crystal, case, theory, remark, "E_seg^FS (substitutional site in bulk Cu → as-cleaved surface site, negative = bound) [eV]"
Ti at the Σ9 (221)[1-10] symmetric tilt grain boundary in fcc Cu, one solute atom per 0.77 nm², r2SCAN meta-GGA, not checked against measurements, 0.28